{"compound": "amorphous gallium-zinc oxide (1:2 Ga:Zn)", "system": "Zn atom (bonded to 4 O at 1.92 to 1.96 Å), defect-free, melt-quenched sample 3", "method": "r²SCAN", "remark": "such values missed their lab check; a learned potential made the glass", "quadrupole coupling C_Q of ⁶⁷Zn [MHz]": 20.5, "field-gradient asymmetry η": 0.68}
{"compound": "amorphous indium-zinc oxide (1:5 In:Zn)", "system": "Zn atom (bonded to 4 O; 2.59 Å from the defect) at interstitial H (charge -1; as a hydroxyl; nearest metals Zn at 2.5 Å, Zn at 2.6 Å, Zn at 2.6 Å, Zn at 2.7 Å and In at 2.7 Å)", "method": "HSE06 on r²SCAN geometries", "remark": "such values missed their lab check; a learned potential made the glass; it may ionize in a larger cell; metals trap two of the electrons, and in HSE06 such forms are almost never as stable as charge +1; includes a lasting rearrangement of the glass", "quadrupole coupling C_Q of ⁶⁷Zn [MHz]": 20.5}